Crystal & Space group & Theory & Average volume per atom [Å³/atom] \\
\hline
ScPd2Cu & P4/mmm & PET-OMat-S (machine-learned potential) & 15.4 \\
HgGaSTe & P-3m1 & vdW-DF3-opt2 & 25.4 \\